NbMoCo6 (P-6m2), -2.25% uniaxial strain along [0001] / PBE / mean atomic volume: 11.6 Å3/atom
La2AlNiO6 (#123) / SevenNet-0 (machine-learned potential) / mean atomic volume: 11.4 Å3/atom